First-principles data

With r²SCAN, we obtain for LiKSiAs2 (space group Fddd, orthorhombic) a ΔEf of -0.6 eV per atom.